Calculated properties

At the r2SCAN+SOC level, As incorporated on the Sn sublattice in orthorhombic La₅AuSn₂ (space group Pbam) (substitution level 1/8) shows a N(E) within ~0.4 eV of EF of 0.910 states/eV per atom.
According to r2SCAN+SOC, orthorhombic Mg₄La₂AuAg (space group Amm2) has a N(E) within ~0.4 eV of EF of 0.594 states/eV per atom.
At the r2SCAN+SOC level, Hf incorporated on the Zr sublattice (site 2 of 2) in hexagonal Zr₄InC₂Se (space group P6̄m2) (substitution level 1/16) shows a N(E) within ~0.4 eV of EF of 0.233 states/eV per atom.
At the vdW-DF2 level, neutral interstitial H in tetragonal LaYPd₂ (space group P4/mmm) (32-site supercell) shows a N(E) within ~0.4 eV of EF of 0.815 states/eV per atom.
At the GGA-PBEsol level, W2Rh9Ga (space group P4/mmm) shows a N(E) within ~0.4 eV of EF of 0.695 states/eV per atom.
At the HSE level, tetragonal ZrFe₄Si₂ (space group P4₂/mnm) shows a N(E) within ~0.4 eV of EF of 0.384 states/eV per atom, a spin polarization P close to the Fermi level of -19.56 % and a maximum atom-resolved spin moment of 3.014 Bohr magnetons.
According to DFT-LDA, RuCoNi2Si8 (space group Fmmm) has a N(E) within ~0.4 eV of EF of 0.313 states/eV per atom.
According to DFT-LDA, a neutral Zr monovacancy in trigonal HfZrC (space group P3m1) (27-site supercell) has a N(E) within ~0.4 eV of EF of 0.794 states/eV per atom.
At the MS-PBEl level, Hf incorporated on the Zr sublattice (8-fold site) in hexagonal Zr₅Ir₃ (space group P6₃/mcm) (substitution level 1/20) shows a N(E) within ~0.4 eV of EF of 0.851 states/eV per atom.
According to rVV10, a neutral Ta monovacancy (next to 6 Co and 6 Ru) in monoclinic Ta₂NbRu₄Co₅ (space group Pm) (24-site supercell) has a N(E) within ~0.4 eV of EF of 1.336 states/eV per atom.
At the r²SCAN level, a neutral Co-on-Au antisite defect in orthorhombic Sc₅Co₂Au (space group Fmmm) (32-site supercell) shows a N(E) within ~0.4 eV of EF of 0.923 states/eV per atom.
At the N12 level, Zn incorporated on the Ge sublattice in L21 MnCo₂Ge (substitution level 1/8) shows a N(E) within ~0.4 eV of EF of 0.440 states/eV per atom, a spin polarization P close to the Fermi level of 64.42 %, a total spin moment ms of the cell of 38.02 Bohr magnetons and a maximum atom-resolved spin moment of 2.928 Bohr magnetons.
At the GGA-PBEsol level, cubic LaPt₄In (space group F4̄3m) shows a N(E) within ~0.4 eV of EF of 0.446 states/eV per atom.
According to N12, tetragonal Ta₈Ag (space group I4/mmm) has a N(E) within ~0.4 eV of EF of 0.952 states/eV per atom.
According to optB86b-vdW, SrCaZr2N4 (space group Imma) has a N(E) within ~0.4 eV of EF of 0.191 states/eV per atom.
According to HSE, a neutral Ni-on-Zn antisite defect in tetragonal HfNi₂ZnAl₄ (space group I4/mmm) (32-site supercell) has a N(E) within ~0.4 eV of EF of 0.306 states/eV per atom.
According to MS-B86bl, a neutral Co-on-Sb antisite defect (next to 2 Co) in rhombohedral Co₃AuSb₁₂ (space group R3̄) (32-site supercell) has a N(E) within ~0.4 eV of EF of 0.348 states/eV per atom, a spin polarization P close to the Fermi level of -0.60 %, a total spin moment ms of the cell of 2.314 Bohr magnetons and a maximum atom-resolved spin moment of 1.946 Bohr magnetons.
According to GGA-PBEsol, Li3Ca3Zn5Sn (space group Imm2) has a N(E) within ~0.4 eV of EF of 0.492 states/eV per atom.
At the DFT-LDA level, tetragonal CoNi₅Cu₄ (space group P4/mmm) shows a N(E) within ~0.4 eV of EF of 1.329 states/eV per atom, a spin polarization P close to the Fermi level of -18.62 % and a maximum atom-resolved spin moment of 1.546 Bohr magnetons.
At the r2SCAN+SOC level, monoclinic HfTi₃C₂N₂ (space group C2/m) shows a N(E) within ~0.4 eV of EF of 0.325 states/eV per atom.
At the r²SCAN level, a neutral Si-on-Au antisite defect (8-fold site) in tetragonal CaAu₆Si₂ (space group P4/mmm) (36-site supercell) shows a N(E) within ~0.4 eV of EF of 0.292 states/eV per atom.
According to r2SCAN+SOC, Y incorporated on the Ba sublattice (next to 5 Ba and 4 Ga) in tetragonal Ba₄AuGa (space group P4/mmm) (substitution level 1/16) has a N(E) within ~0.4 eV of EF of 0.890 states/eV per atom.
At the r2SCAN+rVV10 level, B2 ruthenium monosilicide shows a N(E) within ~0.4 eV of EF of 0.133 states/eV per atom.
According to HSE12s, Al incorporated on the Si sublattice (next to 2 Nb, 9 Si and 3 W) in orthorhombic Nb₂WSi₆ (space group C222) (Al doping level: 16.7%) has a N(E) within ~0.4 eV of EF of 0.261 states/eV per atom.
According to TASK, a neutral Nb-on-Ti antisite defect in tetragonal TiTa₂Nb₅ (space group I4/mmm) (32-site supercell) has a N(E) within ~0.4 eV of EF of 1.357 states/eV per atom.
According to HSEsol, a neutral In-on-Ca antisite defect in cubic Ca₆InO₈ (space group Fm3̄m) (30-site supercell) has a N(E) within ~0.4 eV of EF of 0.296 states/eV per atom.
According to AM05, N incorporated on the B sublattice in orthorhombic Mg₂Rh₅B₄ (space group Fmmm) (N doping level: 25%) has a N(E) within ~0.4 eV of EF of 0.352 states/eV per atom.
At the r2SCAN+SOC level, N substituting for C (site 2 of 3) in Zr4Ta2C5 (space group C2/m) (1 in 15) shows a N(E) within ~0.4 eV of EF of 0.276 states/eV per atom.
At the HSE12s level, a neutral Tl monovacancy (site 2 of 2) in monoclinic FrTl₂In (space group P2₁/m) (32-site supercell) shows a N(E) within ~0.4 eV of EF of 0.417 states/eV per atom.
According to r²SCAN, Sb incorporated on the Te sublattice in trigonal HfSTe (space group P3̄m1) (substitution level 1/8) has a N(E) within ~0.4 eV of EF of 0.255 states/eV per atom.
According to GGA-PBEsol, orthorhombic Ba₂Ag₄Ga₃Al (space group C222) has a N(E) within ~0.4 eV of EF of 0.599 states/eV per atom.
According to HSE, cubic dititanium carbide has a N(E) within ~0.4 eV of EF of 0.318 states/eV per atom.